DFT results

TiTa2W8 (space group C2/m)
functional: PBEsol
Debye temperature ΘD from the average sound velocity: 333.8 K

HfBaP₂ (space group No. 12)
functional: PBEsol
Debye temperature ΘD from the average sound velocity: 302.2 K